Q: What does DFT-HSE06 give for a thin (001)-oriented layer of Pd2AuCu2 (thickness ≈ 9 Å, indexed as {110} in the underlying tetragonal cell, Pt substituted for the outermost Pd)?
A: The near-Fermi-level density of states (DOS, window half-width ≈ 0.2 eV) is 0.280 states/eV per atom.

Q: What does DFT-PBEsol give for a (11-20) slab of CaYCu2Ge2 (space group #164) (t_film = 6.3 Å)?
A: The near-Fermi-level density of states (DOS, window half-width ≈ 0.2 eV) is 0.667 states/eV per atom.

Task: estimate the BEEF-vdW result for MnFe3Ni2 (space group #99).
Answer: near-Fermi-level density of states (DOS, window half-width ≈ 0.2 eV) 1.036 states/eV per atom, electron spin polarization in an energy window around E_F -62.55 % and highest spin magnetic moment among all atomic sites 3.149 μB

Task: estimate the rVV10 result for a nanosheet of NbWSnS6 (space group #8) (1L).
Answer: near-Fermi-level density of states (DOS, window half-width ≈ 0.2 eV) 0.414 states/eV per atom

Q: What does r²SCAN+SOC give for a (001) slab of Zr8Au (space group #139) (t_film = 8.4 Å)?
A: The near-Fermi-level density of states (DOS, window half-width ≈ 0.2 eV) is 0.934 states/eV per atom.

Task: estimate the DFT-r2SCAN result for the (001) surface of CaNi4Si2 (space group P42/mnm) (9.0 Å film).
Answer: near-Fermi-level density of states (DOS, window half-width ≈ 0.2 eV) 0.672 states/eV per atom

Q: What does SOGGA give for a (311) slab of La2NiGa6 (space group #225) (t_film = 10.6 Å)?
A: The near-Fermi-level density of states (DOS, window half-width ≈ 0.2 eV) is 0.440 states/eV per atom.

Task: estimate the DFT (LDA) result for a (001) slab of TaIrSi (space group #62) (t_film = 7.3 Å).
Answer: near-Fermi-level density of states (DOS, window half-width ≈ 0.2 eV) 0.633 states/eV per atom

Q: What does WC give for a thin (001)-oriented layer of Ag2Cu3Al (thickness ≈ 13 Å, indices referred to the ordered cell)?
A: The near-Fermi-level density of states (DOS, window half-width ≈ 0.2 eV) is 0.290 states/eV per atom.

Q: What does DFT-PBEsol give for a (110) slab of MgAuSb (space group #216) (t_film = 9.1 Å)?
A: The near-Fermi-level density of states (DOS, window half-width ≈ 0.2 eV) is 0.187 states/eV per atom.

Q: What does MS-PBEl give for Rh2Cu2Zn3 (space group R-3m)?
A: The near-Fermi-level density of states (DOS, window half-width ≈ 0.2 eV) is 0.457 states/eV per atom.

Task: estimate the DFT (LDA) result for Mg4ZrAg5 (space group #123).
Answer: near-Fermi-level density of states (DOS, window half-width ≈ 0.2 eV) 0.470 states/eV per atom

Q: What does HSE06+D3(BJ) give for a nanosheet of Ta2BSe2 (space group #166) (thickness of 2 layers)?
A: The near-Fermi-level density of states (DOS, window half-width ≈ 0.2 eV) is 0.257 states/eV per atom.

Task: estimate the DFT-HSE06 result for a (101) slab of LaSc5Al4 (space group #123) (t_film = 13.2 Å).
Answer: near-Fermi-level density of states (DOS, window half-width ≈ 0.2 eV) 0.606 states/eV per atom

Q: What does DFT-HSE06 give for a thin (110)-oriented layer of Ta5Nb4Pt (roughly 9 Å in thickness, a {110} face of the cubic parent, outermost niobium substituted with vanadium)?
A: The near-Fermi-level density of states (DOS, window half-width ≈ 0.2 eV) is 0.809 states/eV per atom.

Q: What does DFT-PBEsol give for the (110) surface of PtCuAl (space group F-43m) (8.2 Å film)?
A: The near-Fermi-level density of states (DOS, window half-width ≈ 0.2 eV) is 0.384 states/eV per atom.